DFT results

the reaction N2H4* → NH2NH* + H* on Mo(321) precovered with 3.6 N(CH3)2 per nm², 1.11 nm² cell by harmonic transition-state theory on rev-vdW-DF2 (remark: this method missed its lab check on clean surfaces' barriers; any barrier to entering the layer is left out) => common logarithm of the reaction probability per surface collision from the gas phase at 300 °C, layer blocking not included 0.0